DFT results

| Crystal | Space group | System | Functional | Remark | Result |
|---|---|---|---|---|---|
| SiO2/Si0.75Ge0.25(001) stack with the Si0.75Ge0.25 coherently strained to silicon | - | O atom (bonded to 2 Si at 1.61 to 1.68 Å with an angle of 150°; 2.5 Å from the defect's centre; 0.1 Å into the Si0.75Ge0.25 from the interface) at interstitial H (charge +1; 1.0 Å into the Si0.75Ge0.25 from the interface) in a stack | r2SCAN ΔSCF on HSE06 geometries | atoms' shifts narrowly missed their lab check; one small model of the interface; the alloy is an ordered stand-in | O 1s binding energy shift with respect to the same atom without the defect 0.91 eV |
| bare TiN(100) | - | butanethiol adsorbed, 1.16 nm² cell | r2SCAN+rVV10 | not checked against measurements | adsorption energy of the intact molecule, negative when bound -1.06 eV |
| Si4O5N2 on Si(001) | - | Si dangling bond (backed by three Si, a model of the Pb1 centre) near the interface, 1.0 Å into the Si from interface 2, total charge 0, reaction: Si• + H2O → Si-OH + H | r2SCAN | one path at one site in one model; the bonds that change differ from those named; the released atom ends up bonded, not free; not checked against measurements | ETS − EFS 0.53 eV |
| CH3NH adsorbed on Si-terminated NiSi2(111) | - | - | rev-vdW-DF2 | - | Bader charge on the adsorbate (net) -0.71 e; adsorption-induced work function change at a coverage of one adsorbate per 1.15 nm² -0.37 eV; highest harmonic vibrational frequency of the adsorbate 3452 cm^-1 |
| AlN (wurtzite), Mg content 25% and Mo content 8.33% of cation sites | - | stress-free, one quasi-random Al32Mg12Mo4N48 cell | r2SCAN+rVV10 | not checked against measurements | lattice parameter a 3.204 Å; lattice parameter c 5.037 Å |
| alpha-Al2O3 | R-3c, No. 167 | Ru_i, net spin 1 μB at charge +1 and 2 μB at charge 0 | r2SCAN | the spin is unsure; such values missed their lab check | FWHM at 0 K of the luminescence from hole capture by a centre of charge 0 0.74 eV |
| pristine Cu(111) | - | surface Cu atom (bonded to 9 Cu, and to Fe of the adsorbate; 0.1 Å above the adsorbate-free surface's top heavy atom) beside reacted Fe(CO)5 (split into C4FeO4 (on Cu) and CO (on Cu)), coverage 1.14 per nm² | r2SCAN on r2SCAN+rVV10 geometries | other products may be lower | Bader charge on Cu in the ground state 0.03 e; Bader charge of Cu with the core hole (hole charge included) 0.53 e |
| bare CoSi2(111), ending in a Si-Co-Si trilayer | - | surface Si atom (bonded to 3 Co and 3 Si, and to O of the adsorbate; 0.1 Å below the adsorbate-free surface's top heavy atom) beside intact adsorbed EtOH, coverage 0.91 per nm² | r2SCAN ΔSCF on r2SCAN+rVV10 geometries | its lab check passed, but had no case like this | Si 2p3/2 core-level binding energy relative to EF (calibrated against one experimental peak) 99.66 eV; XPS chemical shift of Si 2p3/2 from the substrate component 0.27 eV; Si 2p3/2 XPS shift due to initial-state effects, measured from the substrate's own peak 0.31 eV; final-state relaxation term in BE(Si 2p3/2) − BE(substrate Si 2p3/2) -0.04 eV |
| the reaction Sc(MeCp)2* → Sc(cyclo[C(CH2)CHCHCHCH])(MeCp)* + H* on Sc/Si-terminated ScSi(010) (axes c < a < b) | - | - | optB88-vdW//rev-vdW-DF2 | the same calculation in rev-vdW-DF2 missed its lab check; the barrier may be too low, as DFT didn't follow the whole path | transition-state energy relative to the adsorbed reactant 1.13 eV |
| rutile SnO2 | - | Al_Sn, in its lowest form at each charge | HSE06 | the supercell may bias an open shell's anisotropy; not checked against measurements | ε(+1/0) − E_VBM at ΔV/V = -1.5% (hydrostatic) 0.250 eV; ε(+1/0) − E_VBM at ΔV/V = +1.5% (hydrostatic) 0.312 eV; (+1/0) charge transition level above the VBM at -2% biaxial strain in the (001) plane 0.256 eV; (+1/0) charge transition level above the VBM at +2% biaxial strain in the (001) plane 0.324 eV; Fermi level above EV at which the stable charge state changes between +1 and 0, for the lowest-energy defect orientation at -1% strain under uniaxial stress along [100] 0.285 eV; Fermi level above EV at which the stable charge state changes between +1 and 0, for the lowest-energy defect orientation at +1% strain under uniaxial stress along [100] 0.291 eV |
| amorphous form of InGaZnO4 | - | Zn atom (bonded to 4 O at 1.91 to 2.18 Å), defect-free, quenched sample 5 | r2SCAN | such values missed their lab check; a learned potential made the glass | ⁶⁷Zn quadrupolar coupling constant C_Q 42.7 MHz; electric field gradient asymmetry parameter 0.20 |
| amorphous gallium zinc oxide with an atomic Ga:Zn ratio of 1:2 | - | O atom (bonded to 1 Ga and 3 Zn at 1.87 to 2.17 Å), defect-free, quenched sample 1 | r2SCAN | such values missed their lab check; a learned potential made the glass | C_Q (e²qQ/h) of ¹⁷O 2.06 MHz; electric field gradient asymmetry parameter 0.70 |
| Rh2Si | Pnma | (101) surface, outer planes as cut: Rh/Si/Rh/Rh at depths of 0.0/0.4/0.6/0.8 Å, axes: 5.5 × 3.9 × 7.4 Å | rev-vdW-DF2 | not checked against measurements | surface energy γ 2.50 J m⁻² |
| amorphous SiO2 with 4.1 OH groups per square nanometer | - | reaction O-H* + O-SiH(NMe2)2* → (O)2SiH(NMe2)* + HNMe2 (later ligand exchange; following O-H* + SiH(NMe2)3 → O-SiH(NMe2)2* + HNMe2; the grafted Si is bonded to one O of the surface), 1.45 nm² cell | r2SCAN+rVV10 | this method missed its lab check on barriers; one patch of a glass that a learned potential made | Ea 0.53 eV; reverse reaction barrier relative to the adsorbed product state 0.65 eV |
| amorphous silicon oxycarbide with 9% C and no H (modelled as Si42C10O64) | - | reaction Si-C + HF → Si-F + H-C of one molecule with one Si-C bond, at one 1.98 Å bond picked for a low product, with the attacked Si bonded to 3 O and 1 C, and the leaving C to 4 Si at angles of 108°, 108° and 120° to the bond, in the product | r2SCAN+rVV10 | the glass is a bond-switching model | Bader charge on the attacked Si atom 3.26 e; Bader charge q(C) of the leaving atom -2.16 e; net atomic charge of the molecule's F from Bader analysis -0.87 e; net Bader charge on the transferring H 0.07 e |
| gas-phase reaction ZnCl(NH2) → Zn(NH2) + Cl | - | - | a collision-limit estimate on ωB97M-V//PBE0-D3(BJ) | not checked against measurements | upper limit of log10 k∞ (k∞ in s⁻¹) at 200 °C -33.1; upper limit of log10 k∞ (k∞ in s⁻¹) at 300 °C -24.5; upper limit of log10 k∞ (k∞ in s⁻¹) at 400 °C -18.4 |
| Mo(C6H6)(NH2)_ads → Mo(NH2)_ads + C6H6_ads on Mo2N(001) (β phase, Mo/N surface termination) | - | - | rev-vdW-DF2 | DFT didn't follow the whole path | TS Mo···C distance (bond cleavage) 2.21 Å; absolute value of the transition-state imaginary frequency, frozen slab 26 cm^-1; net Bader charge of the adsorbate at the transition state -0.39 e; zero-point vibrational energy correction to the forward reaction barrier -0.08 eV |
| Hf | P63/mmc, No. 194 | solute Ru atoms | RPBE on r2SCAN geometries | the same calculation in r2SCAN missed its lab check on differences between solutes | equilibrium activation enthalpy of vacancy-assisted diffusion, with its most stable site as the zero of energy 2.85 eV |
| GaN | - | Vac_Ga-O_N complex, charge +1, spin 3/2, about Cs symmetry, nucleus: Ga with 4 N at 1.93 to 1.94 Å, 1.93 Å from the atom with the most spin, mean of 2 alike, the higher in isotropic coupling's size of 2 such | PBEsol on HSE06 geometries | a state with opposed spins is lower; the ground state is unsure; the isotropic part lacks core polarization | gallium-69 contact hyperfine constant -31.1 MHz; Ga-69 dipolar hyperfine constant A_dip (A∥ = A_iso + 2A_dip) -0.77 MHz |
| W | Im-3m, No. 229 | interstitial hydrogen atom at the 1/2⟨111⟩ screw dislocation, Burgers vector 1/2⟨111⟩, line along ⟨111⟩, one defect per 8.2 Å of line | PBEsol | - | nearest-neighbor distance of H at the dislocation core 1.95 Å; net charge of H at the dislocation core from Löwdin population analysis -0.11 e; lowest-energy site to core center distance 2.1 Å; percentage excess in Voronoi volume at its preferred site in the pristine core 2.4 % |
| lanthanum-doped wurtzite GaN (4.17% of cation sites) | - | stress-free, one quasi-random Ga46La2N48 cell | r2SCAN+rVV10 | - | mean Ga charge state from Bader partitioning, positive for electron loss 1.66 e; mean La charge state from Bader partitioning, positive for electron loss 1.85 e; mean N charge state from Bader partitioning, positive for electron loss -1.67 e |
| gaseous TaCl5(NCMe) | - | NCMe: acetonitrile | PBE0-D3(BJ) | - | shortest centre–ligand Ta–Cl bond length 2.263 Å; largest Ta-Cl separation between central Ta and a ligand Cl 2.326 Å; Ta-N bond length (central atom to ligand) 2.270 Å; partial charge on the central Ta from IAO population analysis 1.31 e; Bader charge of the central Ta atom 2.70 e |
| amorphous gallium zinc oxide with an atomic Ga:Zn ratio of 2:1 | - | O atom (bonded to 2 Ga and 1 Zn; 3.65 Å from the defect) at interstitial H (charge -1; as a hydroxyl; nearest metals Zn at 2.6 Å, Zn at 2.6 Å, Zn at 2.6 Å, Zn at 2.7 Å and Zn at 2.7 Å) | r2SCAN | not checked against measurements; a learned potential made the glass; metals trap two of the electrons, and in HSE06 such forms are almost never as stable as charge +1; includes a lasting rearrangement of the glass; without the cell's charged background, about 0.2 eV higher per unit of positive charge; with the core hole its sign may differ | O 1s XPS binding energy shift (initial-state approximation) referenced to the mean of all O sites in the defect-free film 0.28 eV; change in the atom's initial-state O 1s binding energy on introducing the defect 0.09 eV |
| single-atom O adsorbate on free-standing puckered GeS monolayer | - | - | HSE06 | the same atoms are lower as another defect; such sites, shapes and spins missed their lab check | net spin magnetic moment (q = +2) 0.0 μ_B; minimum O–Ge distance for defect charge +2 1.74 Å; height of the O atom above the outermost atomic plane (q = +2) 0.79 Å; Bader partial charge on the O atom, cell charge +2 -1.27 e; net spin magnetic moment (q = +1) 1 μ_B; minimum O–Ge distance for defect charge +1 1.75 Å |
| 4H-SiC | P63mc | vacancy of Si next to interstitial H, 4H polytype, charge -1, spin 1, on the hexagonal site of Si, about C3v symmetry, nucleus: Si with 4 C at 1.88 to 1.89 Å, 4.65 Å from the atom with the most spin, mean of 3 alike | r2SCAN on HSE06 geometries | the isotropic part lacks core polarization | A_iso(²⁹Si) -1.62 MHz; axial spin-dipolar term b of the ²⁹Si A-tensor (A∥ = a_iso + 2b) -0.32 MHz |
| O vacancy in the vicinity of the a-InGaZnO4/a-SiO2 interface | - | 1.2 Å into the amorphous InGaZnO4 from interface 2, total charge +2, reaction: H in the O vacancy + H on a nearby anion → the vacancy + H2 | HSE06 | one path at one site in one model; the bonds that change differ from those named; an end point may not be fully relaxed; may include a change elsewhere in the stack; more than one step, with one saddle converged; the path dips below its end; not checked against measurements | ETS − EFS 0.74 eV |
| three-step Ru(butadiene)(ethylbenzene)/O3/H2 thermal ALD process for Ru on Ru(10-15) | - | doses: 10 Pa for 2 s then 100 Pa for 10 s then 100 Pa for 10 s, with 5 s purges, PhEt: ethylbenzene | a mean-field microkinetic model on RPBE//rev-vdW-DF2 (worse than guessing on published processes) | this model missed its lab check; every site acts as a step edge in the model; the precursor already loosens a ligand as it lands; the model has no sink for the precursor's carbon, so any that stays limits growth; no sign that the precursor is stable; the window has gaps; near this end, growth that counts as self-limited may still rise with the dose; near this end, etching may be this functional's error | ALD process window, max. temperature (50–400 °C scanned) 275 °C |
| surface reaction CH3C(C)O* + O* ⟶ CH2C(C)O* + OH* on the Mo(110) slab | - | - | optB88-vdW//rev-vdW-DF2 | the same calculation in rev-vdW-DF2 missed its lab check | activation energy Ea (reference: reactants adsorbed separately) 1.52 eV |
| amorphous indium gallium zinc oxide with an atomic ratio of In:Ga:Zn = 1:1:2 | - | Zn atom (bonded to 4 O; 3.98 Å from the defect) at interstitial H (charge -1; as H on metal; nearest metals Zn at 1.7 Å, Ga at 1.7 Å, Zn at 2.9 Å, Zn at 3.0 Å and In at 3.3 Å) | r2SCAN | such values missed their lab check; a learned potential made the glass; usually not the lowest form at this charge; includes a lasting rearrangement of the glass | ⁶⁷Zn quadrupolar coupling constant C_Q 33.6 MHz; electric field gradient asymmetry parameter 0.18 |
| VN | P-6m2, No. 187 | H at a vacancy trap on the N sublattice | RPBE on rescaled r2SCAN geometries | not checked against measurements | log10 of the vacancy-to-host-atom ratio at which half of the hydrogen is trapped at 100 °C -14.0; log10 of the vacancy-to-host-atom ratio at which half of the hydrogen is trapped at 400 °C -8.0; log10 of the vacancy-to-host-atom ratio at which half of the hydrogen is trapped at 800 °C -5.3 |
| Ni3Al | Pm-3m, No. 221 | C at a vacancy trap on the Al sublattice, C next to 6 Ni | r2SCAN | run without spin, though r2SCAN would give the crystal moments | C LVM energy (lowest of 3 modes, fixed host) 84 meV; C vibrational energy ħω (middle of three modes, frozen host lattice) 85 meV; highest C vibrational frequency ħω in the rigid-lattice approximation 85 meV |
| aqueous cleavage of the Ge-S bond of Ge(OH)3-SGeH3 (a cluster model of sulfur-passivated germanium) by water | - | 3 further explicit waters, in pure water, associative path | PBE0-D3(BJ)/SMD//B3LYP-D4 | this method missed its lab check | effective activation Gibbs energy at 25 °C (maximum rise above the lowest preceding minimum, reactants included) 82.2 kJ mol⁻¹; per-bond log10 TST rate (rate in s⁻¹) in water alone at T = 25 °C -1.6 |